Simulation summary

PBEsol (partly with r²SCAN force constants) + T-matrix and Boltzmann transport gives a H interstitial (H_i) in gallium monoarsenide (GaAs) (q = +1, n_def = 1 × 10²⁰ cm⁻³, no scattering by free carriers) (remark: the same calculation in r2SCAN missed its lab check on dopants that give free carriers; the defect's scattering is probably a little low; from a small supercell, whose images affect the defect strongly; rough, as an atom is too loosely held to be harmonic) a κ_ph at T = 200 K of 28.8 W/m·K, a κ_ph at T = 400 K of 16.0 W/m·K and a κ_ph at T = 600 K of 11.1 W/m·K.

PBEsol (partly with r²SCAN force constants) + T-matrix and Boltzmann transport predicts that Pd replacing Al (PdAl) in aluminium nitride (AlN) (defect conc. 1E20/cm³, zero charge, 3 unpaired e⁻, directional avg.) (remark: the same calculation in r2SCAN missed its lab check; leaves out scattering by the defect's spin or reorientation) has a κ_ph at T = 200 K of 161 W/m·K, a κ_ph at T = 400 K of 98.4 W/m·K and a κ_ph at T = 600 K of 71.4 W/m·K.

PBEsol (partly with r²SCAN force constants) + T-matrix and Boltzmann transport predicts that Fe on Mg's site in MgO in Fm-3m (charge +1, 5 unpaired electrons, no free-carrier scattering, 1e20 defects/cm³) (remark: the same calculation in r2SCAN missed its lab check on dopants that give free carriers; the defect's scattering is probably a little low; leaves out scattering by the defect's spin or reorientation) has a κ_ph at T = 200 K of 67.5 W/m·K, a κ_ph at T = 400 K of 33.9 W/m·K and a κ_ph at T = 600 K of 21.9 W/m·K.

PBEsol (partly with r²SCAN force constants) + T-matrix and Boltzmann transport gives Ti replacing Ga (TiGa) in gallium mononitride (GaN) (defect charge +1, conc. 1E20 cm-3, w/o free-carrier scattering, directional avg.) (remark: the same calculation in r2SCAN missed its lab check on dopants that give free carriers; the defect's scattering is probably a little low; from a small supercell, whose images affect the defect strongly) a κ_ph at T = 200 K of 267 W/m·K, a κ_ph at T = 400 K of 124 W/m·K and a κ_ph at T = 600 K of 81.3 W/m·K.

HSE06 (partly with r²SCAN force constants) + T-matrix and Boltzmann transport gives Sn on As's site in zinc-blende AlAs in F-43m (charge -1, no free-carrier scattering, 1e20 defects/cm³) (remark: the same calculation in r2SCAN missed its lab check on dopants that give free carriers; the defect's scattering is probably a little low) a κ_ph at T = 200 K of 61.7 W/m·K, a κ_ph at T = 400 K of 34.7 W/m·K and a κ_ph at T = 600 K of 24.6 W/m·K.

PBEsol (partly with r²SCAN force constants) + T-matrix and Boltzmann transport predicts that Zr replacing C (ZrC) in 4H-carborundum in P63mc (4H polytype, C k site, charge state +2, Zr relaxed off-site, free-carrier scattering neglected, defect concentration 1×10²⁰ cm⁻³, directionally averaged) (remark: the same calculation in r2SCAN missed its lab check on dopants that give free carriers; the defect's scattering is probably a little low; from a small supercell, whose images affect the defect strongly) has a κ_ph at T = 200 K of 167 W/m·K, a κ_ph at T = 400 K of 85.6 W/m·K and a κ_ph at T = 600 K of 63.4 W/m·K.

r²SCAN + T-matrix and Boltzmann transport predicts that Bi on a lattice site (BiC) in carbon (C) in Fd-3m (q = +1, n_def = 1 × 10²⁰ cm⁻³, no scattering by free carriers) (remark: this method missed its lab check on dopants that give free carriers) has a κ_ph at T = 200 K of 434 W/m·K, a κ_ph at T = 400 K of 404 W/m·K and a κ_ph at T = 600 K of 378 W/m·K.

HSE06 (partly with r²SCAN force constants) + T-matrix and Boltzmann transport predicts that Ru on In's site in zinc-blende InP in F-43m (charge +1, no free-carrier scattering, 1e20 defects/cm³) (remark: the same calculation in r2SCAN missed its lab check on dopants that give free carriers; the defect's scattering is probably a little low; from a small supercell, whose images affect the defect strongly) has a κ_ph at T = 200 K of 56.0 W/m·K, a κ_ph at T = 400 K of 29.7 W/m·K and a κ_ph at T = 600 K of 19.9 W/m·K.

HSE06 (partly with r²SCAN force constants) + T-matrix and Boltzmann transport gives N replacing O (NO) in corundum (aluminum(III) oxide) (charge state +5, off-site N (interstitial–vacancy-like), free-carrier scattering neglected, defect concentration 1×10²⁰ cm⁻³, directionally averaged) (remark: the same calculation in r2SCAN missed its lab check on dopants that give free carriers; the defect's scattering is probably a little low) a κ_ph at T = 200 K of 38.3 W/m·K, a κ_ph at T = 400 K of 18.6 W/m·K and a κ_ph at T = 600 K of 13.2 W/m·K.

HSE06 (partly with r²SCAN force constants) + T-matrix and Boltzmann transport predicts that Ga replacing Si (GaSi) in β-trisilicon tetranitride (defect charge -1, conc. 1E20 cm-3, w/o free-carrier scattering, directional avg.) (remark: the same calculation in r2SCAN missed its lab check on dopants that give free carriers; the defect's scattering is probably a little low; this method makes the pure crystal's conductivity far too high) has a κ_ph at T = 200 K of 137 W/m·K, a κ_ph at T = 400 K of 73.1 W/m·K and a κ_ph at T = 600 K of 51.7 W/m·K.

r²SCAN + T-matrix and Boltzmann transport gives P replacing B (PB) in zincblende boron monoarsenide (charge state +1, 1 unpaired electron, free-carrier scattering neglected, defect concentration 1 × 10²⁰ cm⁻³) (remark: this method missed its lab check on dopants that give free carriers; leaves out scattering by the defect's spin or reorientation; rough, as its electronic state depends on the k-points) a κ_ph at T = 200 K of 141 W/m·K, a κ_ph at T = 400 K of 105 W/m·K and a κ_ph at T = 600 K of 87.6 W/m·K.

PBEsol (partly with r²SCAN force constants) + T-matrix and Boltzmann transport predicts that Ta replacing Ga (TaGa) in monoclinic gallium sesquioxide (octahedral Ga site, +2 charge state, free-carrier scattering neglected, defect concentration 1×10²⁰ cm⁻³, directionally averaged) (remark: the same calculation in r2SCAN missed its lab check on dopants that give free carriers; the defect's scattering is probably a little low) has a κ_ph at T = 200 K of 18.2 W/m·K, a κ_ph at T = 400 K of 9.61 W/m·K and a κ_ph at T = 600 K of 6.68 W/m·K.

PBEsol (partly with r²SCAN force constants) + T-matrix and Boltzmann transport predicts that Nb on Si's site in zinc-blende GeSi in F-43m (ordered model, charge -1, 2 unpaired electrons, no free-carrier scattering, 1e20 defects/cm³) (remark: the same calculation in r2SCAN missed its lab check on dopants that give free carriers; leaves out scattering by the defect's spin or reorientation; from a small supercell, whose images affect the defect strongly; the real, disordered material conducts heat much less well) has a κ_ph at T = 200 K of 51.2 W/m·K, a κ_ph at T = 400 K of 29.6 W/m·K and a κ_ph at T = 600 K of 21.8 W/m·K.

HSE06 (partly with r²SCAN force constants) + T-matrix and Boltzmann transport predicts that a Li interstitial (Li_i) in zincblende boron monophosphide in F-43m (q = +1, n_def = 1 × 10²⁰ cm⁻³, no scattering by free carriers) (remark: the same calculation in r2SCAN missed its lab check on dopants that give free carriers) has a κ_ph at T = 200 K of 719 W/m·K, a κ_ph at T = 400 K of 288 W/m·K and a κ_ph at T = 600 K of 184 W/m·K.

PBEsol (partly with r²SCAN force constants) + T-matrix and Boltzmann transport predicts that Ta replacing In (TaIn) in IGZO (ZnInGaO4) in R3m (ordered approximant, 1e20 defects/cc, each with charge +2, excl. free-carrier scattering, directional avg.) (remark: the same calculation in r2SCAN missed its lab check on dopants that give free carriers; the defect's scattering is probably a little low; the real, disordered material conducts heat much less well) has a κ_ph at T = 200 K of 30.1 W/m·K, a κ_ph at T = 400 K of 13.8 W/m·K and a κ_ph at T = 600 K of 8.97 W/m·K.

HSE06 (partly with r²SCAN force constants) + T-matrix and Boltzmann transport predicts that As replacing B (AsB) in c-boron nitride (q = +2, n_def = 1 × 10²⁰ cm⁻³, no scattering by free carriers) (remark: the same calculation in r2SCAN missed its lab check on dopants that give free carriers; the defect's scattering is probably a little low; from a small supercell, whose images affect the defect strongly) has a κ_ph at T = 200 K of 545 W/m·K, a κ_ph at T = 400 K of 323 W/m·K and a κ_ph at T = 600 K of 276 W/m·K.

HSE06 (partly with r²SCAN force constants) + T-matrix and Boltzmann transport predicts that Ge on Si's site in diamond cubic Si in Fd-3m (neutral, 1e20 defects/cm³) (remark: the same calculation in r2SCAN missed its lab check) has a κ_ph at T = 200 K of 165 W/m·K, a κ_ph at T = 400 K of 81.4 W/m·K and a κ_ph at T = 600 K of 54.9 W/m·K.

PBEsol (partly with r²SCAN force constants) + T-matrix and Boltzmann transport predicts that Li on a lattice site (LiGe) in germanium (Ge) (charge state -3, off-site Li (interstitial–vacancy-like), free-carrier scattering neglected, defect concentration 1×10²⁰ cm⁻³) (remark: the same calculation in r2SCAN missed its lab check on dopants that give free carriers; rough, as its electronic state depends on the k-points; the host's gap nearly or wholly closes in this functional; rough, as a distortion around the defect is nearly unstable; the force constants are rough; sensitive to a small gap between the defect's levels) has a κ_ph at T = 200 K of 23.3 W/m·K, a κ_ph at T = 400 K of 14.9 W/m·K and a κ_ph at T = 600 K of 11.1 W/m·K.

PBEsol (partly with r²SCAN force constants) + T-matrix and Boltzmann transport predicts that Ti replacing Sn (TiSn) in rutile tin(IV) oxide in P42/mnm (defect charge q = 0, n_def = 1 × 10^20 cm^-3, orientation-averaged) (remark: the same calculation in r2SCAN missed its lab check) has a κ_ph at T = 200 K of 54.5 W/m·K, a κ_ph at T = 400 K of 24.9 W/m·K and a κ_ph at T = 600 K of 16.0 W/m·K.

r²SCAN + T-matrix and Boltzmann transport gives P replacing O (PO) in cubic diindium trioxide (1×10²⁰ cm⁻³ defects in the +1 charge state, P displaced from the lattice site on relaxation, without phonon–carrier scattering) (remark: this method missed its lab check on dopants that give free carriers; the defect's scattering is probably a little low) a κ_ph at T = 200 K of 15.3 W/m·K, a κ_ph at T = 400 K of 7.88 W/m·K and a κ_ph at T = 600 K of 5.55 W/m·K.